- Y2Cu4GaAl3 [P-4m2], substitutional silicon impurity at the gallium site, sublattice concentration 1/4: r2SCAN lattice parameter along the a axis 4.090 Å, lattice parameter c 10.11 Å, mean distance between the dopant and its 4 nearest neighbours 2.400 Å, relative change in volume per atom -0.577 %
- LaCuZnGa2 [I-4m2]: LDA density of states within about 0.4 eV of the Fermi energy 0.417 states/eV per atom
- ZrMnZn4 [F-43m]: PBEsol density of states within about 0.4 eV of the Fermi energy 0.424 states/eV per atom, spin polarisation of the electronic states near the Fermi level -71.02 %, highest spin magnetic moment among all atomic sites 2.082 μ_B, E_MAE (easy axis > 0) 0.000 meV/atom, MAE density (easy axis if positive) 0.000 MJ/m³, orbital moment of the most magnetic element 0.013 μ_B
- Au3O4 [P21/c], (001) slab, thickness t = 8.1 Å: r2SCAN density of states within about 0.2 eV of the Fermi energy 0.898 states/eV per atom
- Cu2RhSe4 [P2/m], neutral vacant selenium site (next to 2 Cu and 2 Rh), relative to the pure elements, supercell of 28 atoms: r2SCAN formation energy 1.87 eV
- Ag9Cu [P4/mmm], (101) surface, 11.3 Å film: LDA (remark: doubtful) E_vac − EF 4.67 eV
- Zr2Ag2InSn3 [Fmmm]: r2SCAN computed VBM–CBM gap 0.00 eV
- Sr2AuAg3Al4 [P-4m2], neutral helium in an interstitial position, relative to the pure elements, supercell of 30 atoms: PET-MAD-S 1.6 (machine-learned potential) formation energy 1.45 eV
- Sr2Au3Al4Sb [P-4m2], neutral hydrogen in an interstitial position, periodic cell with 30 atoms: r2SCAN density of states within about 0.4 eV of the Fermi energy 0.363 states/eV per atom
- Pd5AgZn4 [P4/mmm], (110) slab, thickness t = 8.2 Å: HSE06 E_vac − EF 4.42 eV
- SrZnGa [Imm2]: HSE06 (remark: doubtful: it includes the strain energy of another functional's geometry) heat of formation -0.38 eV atom⁻¹
- Ag3Cu2 [R-3m], (11-20) surface, 11.1 Å film: PBEsol density of states within about 0.2 eV of the Fermi energy 0.352 states/eV per atom